N replacing O (N(O)) (site 3 of 6) in Mg3InAlO6 (space group R3m) (1 of 18 replaced) was studied in DFT-PBEsol, where its total magnetization of the cell equals 1 Bohr magnetons and its largest on-site spin moment equals 0.490 Bohr magnetons.
TiFeCo4 (space group F-43m) was studied in DFT-r2SCAN (remark: doubtful), where its total magnetization of the cell equals 34.22 Bohr magnetons and its largest on-site spin moment equals 3.102 Bohr magnetons.
Mn replacing Nb (Mn(Nb)) (site 1 of 2) in Nb3Ni5Sb5 (space group C2) (1 of 6 replaced) was studied in GAM (remark: doubtful: the moment doesn't fit the electron count, so bands are partly filled on this k-mesh), where its total magnetization of the cell equals 3.265 Bohr magnetons and its largest on-site spin moment equals 3.964 Bohr magnetons.
Within PBEsol+U, Ga replacing Mg (Ga(Mg)) in CaMgTi2O6 (space group R3) (1 of 4 replaced) is found to have a total magnetization of the cell of 1 Bohr magnetons and a largest on-site spin moment of 0.171 Bohr magnetons.
Within DFT-HSE06, Pt replacing Ir (Pt(Ir)) (next to 12 Ir) in CrIr7 (space group Fm-3m) (1 of 28 replaced) (remark: doubtful) is found to have a total magnetization of the cell of 7.613 Bohr magnetons.
Within optB86b-vdW, Br replacing O (Br(O)) (site 5 of 5) in beta-V2O5 (1 of 20 replaced) (remark: doubtful: the moment doesn't fit the electron count, so bands are partly filled on this k-mesh) is found to have a total magnetization of the cell of 0.779 Bohr magnetons and a largest on-site spin moment of 0.233 Bohr magnetons.
Within DFT-r2SCAN, vanadium replacing Mn in Y2ZnMnO6 (space group C2/m) (1 of 4 replaced) is found to have a total magnetization of the cell of 10 Bohr magnetons and a largest on-site spin moment of 2.636 Bohr magnetons.
Within r2SCAN+D4, C replacing N (C(N)) (site 3 of 7) in In3GaAl3N7 (space group R3m) (1 of 21 replaced) (remark: doubtful: the moment doesn't fit the electron count, so bands are partly filled on this k-mesh) is found to have a total magnetization of the cell of 0.618 Bohr magnetons and a largest on-site spin moment of 0.140 Bohr magnetons.
Pb substituting for In (site 3 of 3) in In6AlPSb6 (space group P1) (1 in 12) was studied in DFT-PBEsol (remark: doubtful), where its total magnetization of the cell equals 0.419 Bohr magnetons and its largest on-site spin moment equals 0.032 Bohr magnetons.
Bi replacing Se (Bi(Se)) (next to 4 Zn) in Cd2Zn2SSe3 (space group P3m1) (1 of 12 replaced) was studied in DD-r2SCANH (remark: doubtful: a missing or small moment may come from starting with too little spin, or none), where its total magnetization of the cell equals 0.000 Bohr magnetons and its largest on-site spin moment equals 0.000 Bohr magnetons.
Within DFT (LDA), Ni replacing Zn (Ni(Zn)) in kesterite Cu2ZnGeTe4 (1 of 4 replaced) (remark: doubtful: the moment doesn't fit the electron count, so bands are partly filled on this k-mesh) is found to have a total magnetization of the cell of 0.594 Bohr magnetons and a largest on-site spin moment of 0.253 Bohr magnetons.
P replacing Sn (P(Sn)) (6-fold site) in a sheet of Sn2O3 (1 of 12 replaced) was studied in r2SCAN+D3(BJ)-ATM (remark: doubtful), where its total magnetization of the cell equals 0.333 Bohr magnetons and its largest on-site spin moment equals 0.012 Bohr magnetons.
Within r2SCAN+D3(BJ)-ATM, B replacing C (B(C)) (site 2 of 3) in GeSi5C5Sn (space group P3) (1 of 30 replaced) (remark: doubtful: the moment doesn't fit the electron count, so bands are partly filled on this k-mesh) is found to have a total magnetization of the cell of 0.555 Bohr magnetons and a largest on-site spin moment of 0.084 Bohr magnetons.
Within DFT-HSE06, Mn replacing Ti (Mn(Ti)) (site 2 of 2) in HfTi4NbN6 (space group P4/mmm) (1 of 16 replaced) is found to have a total magnetization of the cell of 4.598 Bohr magnetons and a largest on-site spin moment of 4.007 Bohr magnetons.
Within DFT-r2SCAN, P replacing O (P(O)) (site 6 of 8) in Al2TaNbO8 (space group Cm) (P doping level: 6.25%) is found to have a total magnetization of the cell of 1 Bohr magnetons and a largest on-site spin moment of 0.327 Bohr magnetons.
Within DD-r2SCANH, a neutral Li vacancy in Fr2LiInCl6 (space group Fm-3m) (40-atom cell) (remark: doubtful) is found to have a total magnetization of the cell of 1 Bohr magnetons.
A neutral C interstitial (C(i)) in MgB2C2 (space group Pnnm) (periodic cell with 60 atoms) was studied in rMS-RPBEl, where its total magnetization of the cell equals 2 Bohr magnetons and its largest on-site spin moment equals 0.260 Bohr magnetons.
Within DFT-r2SCAN, a neutral Mg monovacancy (V(Mg)) (site 1 of 2) in Mg2Cd2Zn3O7 (space group R3m) (periodic cell with 42 atoms) (remark: doubtful: the moment doesn't fit the electron count, so bands are partly filled on this k-mesh) is found to have a total magnetization of the cell of 1.899 Bohr magnetons and a largest on-site spin moment of 0.332 Bohr magnetons.
A neutral Se monovacancy (V(Se)) in FeSeS (space group P2_13) (periodic cell with 24 atoms) was studied in DFT-r2SCAN, where its total magnetization of the cell equals 6 Bohr magnetons and its largest on-site spin moment equals 2.162 Bohr magnetons.
A neutral Sr monovacancy (V(Sr)) in LiSr2AgO4 (space group P4/mmm) (periodic cell with 32 atoms) was studied in r2SCAN+D3(BJ)-ATM, where its total magnetization of the cell equals 2 Bohr magnetons and its largest on-site spin moment equals 0.149 Bohr magnetons.
A neutral Cd vacancy (next to 4 Se) in Cd2SSe (space group Pmm2) (24-atom cell) was studied in EV93 (remark: doubtful), where its total magnetization of the cell equals 0.472 Bohr magnetons and its largest on-site spin moment equals 0.070 Bohr magnetons.
As substituting for Te in CdHg3Se3Te (space group R3m) (1 in 4) was studied in DFT (LDA) (remark: doubtful), where its total magnetization of the cell equals 0.001 Bohr magnetons and its largest on-site spin moment equals 0.000 Bohr magnetons.
A neutral Co-on-Ni antisite in Rb2CoNi2S4 (space group Fmmm) (36-atom cell) was studied in DFT-r2SCAN, where its total magnetization of the cell equals 5 Bohr magnetons and its largest on-site spin moment equals 1.069 Bohr magnetons.
Within r2SCAN+rVV10, neutral interstitial Li (Li(i)) in CsLaPbF6 (space group P3) (periodic cell with 27 atoms) is found to have a total magnetization of the cell of 1 Bohr magnetons and a largest on-site spin moment of 0.125 Bohr magnetons.